Calculated properties

## Sc3OS in Cmcm, #63
r2SCAN results
Sc 3d partial density of states at the Fermi level per eV per Sc atom: 0.60
O 2p partial density of states at the Fermi level per eV per O atom: 0.052
S 3p partial density of states at the Fermi level per eV per S atom: 0.053

## Sn8MnY4 in Pmm2, #25
r2SCAN results
Y 4d partial density of states at the Fermi level per eV per Y atom: 0.43
Mn 3d partial density of states at the Fermi level per eV per Mn atom: 0.53
Sn 5s partial density of states at the Fermi level per eV per Sn atom: 0.037
Sn 5p partial density of states at the Fermi level per eV per Sn atom: 0.24

## Pd2EuAs2 in I4/mmm, #139
r2SCAN results
Eu 5d partial density of states at the Fermi level per eV per Eu atom: 0.31
Eu 4f partial density of states at the Fermi level per eV per Eu atom: 0.78
Pd 4d partial density of states at the Fermi level per eV per Pd atom: 0.29
As 4s partial density of states at the Fermi level per eV per As atom: 0.040
As 4p partial density of states at the Fermi level per eV per As atom: 0.31

## Fe2Pd5Au5 in C2/m
r2SCAN results
Fe 3d partial density of states at the Fermi level per eV per Fe atom: 1.33
Pd 4d partial density of states at the Fermi level per eV per Pd atom: 0.30
Au 5d partial density of states at the Fermi level per eV per Au atom: 0.11

## Co2YBaO5 in P1, #1
r2SCAN+U results
Ba 5d partial density of states at the Fermi level per eV per Ba atom: 0.001
Y 4d partial density of states at the Fermi level per eV per Y atom: 0.004
Co 3d partial density of states at the Fermi level per eV per Co atom: 0.10
O 2p partial density of states at the Fermi level per eV per O atom: 0.071

## Sc2PdCuAl4 in Amm2
r2SCAN results
Sc 3d partial density of states at the Fermi level per eV per Sc atom: 0.63
Pd 4d partial density of states at the Fermi level per eV per Pd atom: 0.088
Cu 3d partial density of states at the Fermi level per eV per Cu atom: 0.066
Al 3p partial density of states at the Fermi level per eV per Al atom: 0.19

## AlAu2Y2 in P4/mbm, #127
r2SCAN results
Y 4d partial density of states at the Fermi level per eV per Y atom: 0.90
Au 5d partial density of states at the Fermi level per eV per Au atom: 0.074
Al 3p partial density of states at the Fermi level per eV per Al atom: 0.50

## AlPt3Sr2Si4 in P-4m2, #115
r2SCAN results
Sr 4d partial density of states at the Fermi level per eV per Sr atom: 0.32
Pt 5d partial density of states at the Fermi level per eV per Pt atom: 0.23
Al 3p partial density of states at the Fermi level per eV per Al atom: 0.14
Si 3p partial density of states at the Fermi level per eV per Si atom: 0.36

## ScMgCo4 in F-43m
r2SCAN results
Sc 3d partial density of states at the Fermi level per eV per Sc atom: 0.46
Co 3d partial density of states at the Fermi level per eV per Co atom: 1.23

## Rb3K2BaBr6 in C2/m
r2SCAN+rVV10 results
Ba 5d partial density of states at the Fermi level per eV per Ba atom: 1.87
Br 4p partial density of states at the Fermi level per eV per Br atom: 0.026

## Pd4ScSb in C2/m, #12
r2SCAN results
Sc 3d partial density of states at the Fermi level per eV per Sc atom: 0.55
Pd 4d partial density of states at the Fermi level per eV per Pd atom: 0.19
Sb 5s partial density of states at the Fermi level per eV per Sb atom: 0.048
Sb 5p partial density of states at the Fermi level per eV per Sb atom: 0.40

## Ir4RhV in Cmmm, #65
r2SCAN results
V 3d partial density of states at the Fermi level per eV per V atom: 0.49
Rh 4d partial density of states at the Fermi level per eV per Rh atom: 0.55
Ir 5d partial density of states at the Fermi level per eV per Ir atom: 0.64

## SnTbGe in Cmcm, #63
r2SCAN results
Tb 5d partial density of states at the Fermi level per eV per Tb atom: 0.51
Sn 5s partial density of states at the Fermi level per eV per Sn atom: 0.034
Sn 5p partial density of states at the Fermi level per eV per Sn atom: 0.39
Ge 4s partial density of states at the Fermi level per eV per Ge atom: 0.020
Ge 4p partial density of states at the Fermi level per eV per Ge atom: 0.21

## AlInAu2La in P4/nmm, #129
r2SCAN results
La 5d partial density of states at the Fermi level per eV per La atom: 1.13
La 4f partial density of states at the Fermi level per eV per La atom: 0.11
Au 5d partial density of states at the Fermi level per eV per Au atom: 0.12
In 5s partial density of states at the Fermi level per eV per In atom: 0.032
In 5p partial density of states at the Fermi level per eV per In atom: 0.42
Al 3p partial density of states at the Fermi level per eV per Al atom: 0.64

## Al4Pd2La3 in C2/m, #12
r2SCAN results
La 5d partial density of states at the Fermi level per eV per La atom: 0.49
La 4f partial density of states at the Fermi level per eV per La atom: 0.060
Pd 4d partial density of states at the Fermi level per eV per Pd atom: 0.11
Al 3p partial density of states at the Fermi level per eV per Al atom: 0.33

## Au3Pd3Hf2 in R32, #155
r2SCAN results
Hf 5d partial density of states at the Fermi level per eV per Hf atom: 0.85
Pd 4d partial density of states at the Fermi level per eV per Pd atom: 0.18
Au 5d partial density of states at the Fermi level per eV per Au atom: 0.070